Compound & Symmetry & Case & Theory & Remark & Electron affinity [eV] & experiment \\
\hline
cadmium metastannate & - & (0001) film, roughly 15 angstroms thick, using the ordered phase's crystallographic axes, outermost cadmium atoms replaced by strontium & LDA & - & 1.8 & - \\
Al2SeS & R3m & sheet, 4 layers & r²SCAN+D3(BJ) & doubtful & 4.1 & - \\
tungsten(IV) telluride & - & sheet & RPBE & - & 3.3 & - \\
zinc-blende InSb & F-43m & (110) surface, 13.7 Å film & LDA & - & 4.2 & electron affinity = 4.59 eV (single crystal, (110) face, photoelectric threshold minus gap) \\
LaSi2NbO8 & I-4m2 & (100) surface, 3.5 Å film & WC & - & 5.5 & - \\
2H delafossite copper indium oxide & - & (11$\bar{2}$0)-oriented surface, film thickness 8.4 Å & HSEsol & - & 4.1 & - \\
InGa$_{2}$P$_{2}$As & Imm2, No. 44 & (010)-oriented surface, film thickness 6.0 Å & PW91 & - & 4.7 & - \\
Bi$_{2}$Sb$_{2}$SeTe$_{5}$ & - & neutral tellurium-site vacancy (next to 2 Bi and 1 Sb) in a sheet, supercell size: 20 atoms & HSE06 & doubtful & 4.3 & - \\